DFT results

Within HSE12s, a (110) thin film of FeNi (~10 Å thick ({110} of the parent cubic lattice), outermost Fe replaced by Co) (remark: doubtful) is found to have a work function of 3.98 eV.

A (100) slab of SeTi2 [C2/m] (6.9 Å thick film) was studied in mBEEF, where its work function equals 4.12 eV.

A (11-20) slab of MoN3W2 [P-6m2] (7.1 Å thick film) was studied in r²SCAN+rVV10, where its work function equals 4.60 eV.

Within DFT-PBEsol, the (11-20) surface of NiPtO3 [R-3] (10.3 Å film) (remark: not the ground state; doubtful) is found to have a work function of 6.30 eV.